compound; system; theory; remark; energy of the heaped or upright form less the flat-lying form [eV]
a 6-atom Pt cluster on Ru(0001); unreacted with the surface; r²SCAN+rVV10; "this method missed its lab check; a larger cell may hold a lower, longer shape"; 1.50
Al_4 on clean GaAs(110); unreacted with the surface; rev-vdW-DF2; "the same calculation in r2SCAN+rVV10 missed its lab check; may include a change of the surface itself; the flat form isn't level"; 0.09
a 6-atom Ta cluster on monolayer 1T-HfS2; unreacted with the surface; HSE06+D3(BJ)//r²SCAN+rVV10; "the same calculation in r2SCAN+rVV10 missed its lab check; rests on an intact structure that is metastable against reacting with the surface"; -1.69
2-atom Ir cluster on TiN(111), with a full layer of O in the places of the next N, and H on one O in three; unreacted with the surface; r²SCAN+rVV10; "this method missed its lab check; rests on an intact structure that is metastable against reacting with the surface; an idealized termination"; 0.06